At the SevenNet-0 (machine-learned potential) level, Cr₃W₃Pt₂ (#155) shows a K0 of 268 GPa.

At the DFT-PBEsol level, the Cd₃Hg₂STe₄ (112̄0) surface (#160) (t_film = 6.8 Å) shows a CBM depth below vacuum of 4.0 eV.

At the DFT-PBEsol level, neutral Na on the Be site (NaBe) in NaBeP (#194) (54-atom supercell, elemental reference states) shows a ΔEf of 2.5 eV.

According to N12, neutral vanadium on the I site in NbVI₆ (#162) (24 atoms per supercell) has a total magnetic moment per cell of 6.01 μ_B and a largest on-site spin moment of 2.272 μ_B.

According to r²SCAN+rVV10, a Zn substitutional on B in Mg3BN3 (P4/mmm) (substitution level 1/8) has a total magnetic moment per cell of 1 μ_B and a largest on-site spin moment of 0.123 μ_B.

At the hybrid DFT (HSE06) level, Ag incorporated on the Ti sublattice (AgTi) in titanium disilicide (TiSi₂) (#153) (substituted fraction x = 1/9) shows an energy of substitution of 3.4 eV.

According to WC, Rb2PdH4 (P42/mnm) has a calculated min. direct gap of 3.140 eV.

According to HISS, the Pd₃Te₂ (0001) surface (#155) (t_film = 5.3 Å) has a work function of 4.9 eV.